DFT results

We ran r2SCAN+rVV10 on a Si atom (in Br2Si; bonded to 2 Br, and to Co and Si of the surface) of reacted SiBr4 (split into Br2Si (on Co and Si) and 2 × Br (on Co and Si)) on (111)-oriented CoSi2 with a bare surface ending in the atomic planes Si, Co, Si (at a coverage of 0.91/nm²) (remark: other products may be lower) and found that its shortest bond length Si-Br is 2.22 Å, its longest bond length Si-Br is 2.27 Å, its bond length Si-Co (to the surface) is 2.23 Å, its bond length Si-Si (to the surface) is 2.37 Å and its height above the adsorbate-free surface's top heavy atom is 1.7 Å.